Simulation summary

La6BiSbSe6 [Cm] by MACE-MPA-0 (machine-learned potential) => K0 34 GPa
HfNbTaTiC4 [P-1], -0.8% biaxial strain in the (100) plane by GGA-PBEsol => volume 10.9 Å3/atom
HgCd2S2Se [I4mm] by MACE-MPA-0 (machine-learned potential) (remark: without LO-TO splitting) => top zone-centre optical mode 211 cm-1
V6TaMn [Cmmm] by PET-OMat-S (machine-learned potential) => formation energy per atom -0.04 eV atom⁻¹
fluorite-type SnO2 [Fm-3m] by LAK => formation energy per atom -1.74 eV atom⁻¹; vs expt.: SnO2 (tetragonal, P42/mnm): formation enthalpy -2.006 eV/atom (298 K)
CdSn5O6, 2D sheet by WC => calculated energy band gap 1.54 eV
C6H13ClN2 [Cmc2_1] by rVV10 (remark: doubtful) => directional harmonic mean hole mass ⟨1/mh*⟩⁻¹ 6.447 mₑ
Cs2NbO3F [I4mm] by HSE => density 5.356 g/cm³, mean nearest-neighbour distance 2.237 Å, a 4.028 Å, c 16.27 Å, average Cs-site bond length (9 nearest neighbors) 3.109 Å
δ-AuSn, +2% biaxial strain in the (0001) plane, other dimensions held by PBEsol+D3(BJ) => near-Fermi-level density of states (DOS, window half-width ≈ 0.2 eV) 0.331 states/eV per atom, mean Fermi speed 11.52 10⁵ m/s, elastic strain energy 11.08 meV atom⁻¹, mean in-plane stress (negative in compression) 4.050 GPa
Nb2Co7 [C2/m], +1.6% biaxial strain in the (100) plane by r²SCAN => near-Fermi-level density of states (DOS, window half-width ≈ 0.2 eV) 1.101 states/eV per atom, spin polarization near the Fermi level -48.45 %, largest on-site spin moment 1.611 Bohr magnetons
Y3AlO6 [R3], at 12 GPa by HSE06@PBE => calculated min. direct gap 6.491 eV
BiAs3Se6 [P2_1/m], -0.75% biaxial strain in the (001) plane by r²SCAN => electron effective mass 0.26 mₑ
Au2TaSe [R-3m] by HSE => near-Fermi-level density of states (DOS, window half-width ≈ 0.2 eV) 0.384 states/eV per atom, mean Fermi speed 4.962 10⁵ m/s
Ag4In [R-3m] by MACE-MPA-0 (machine-learned potential) => formation energy per atom 0.03 eV atom⁻¹
Hg3ZnSe3Te [Pm] by MACE-MPA-0 (machine-learned potential) => volume 30.5 Å3/atom
Mn3FeB3C [Pm] by HSE (remark: doubtful: it relaxed to a cell whose proportions differ from the given one's by over 8%) => volume 9.0 Å3/atom
ZnMn2TiO6 [R3], +1.5% biaxial strain in the (0001) plane by r²SCAN => volume 10.3 Å3/atom
Ti3Mn2Pd [P4/mmm] by MACE-MPA-0 (machine-learned potential) => K0 157 GPa
Ba2MnSe4 [Fmmm], -3% uniaxial strain along [100] by HSE (remark: not the ground state) => largest on-site spin moment 3.811 Bohr magnetons
V2MoC2 [Cmc21], on the lattice of V2CrC2 by TPSS => near-Fermi-level density of states (DOS, window half-width ≈ 0.2 eV) 0.537 states/eV per atom
Ti6RhPd [Pm-3] by GGA-PBEsol => formation energy per atom -0.40 eV atom⁻¹
Zr4SnC2Se [P-6m2], -2.25% biaxial strain in the (0001) plane, other dimensions held by r²SCAN => mean nearest-neighbour distance 2.450 Å, shortest Zr nearest-neighbour distance 2.295 Å, longest Zr–X distance (X = first-shell neighbor) 2.302 Å
Ti3Mo5 [P4/mmm] by r²SCAN => formation energy per atom -0.12 eV atom⁻¹
V2CrMn [Fm-3m] by HSE => volume 11.7 Å3/atom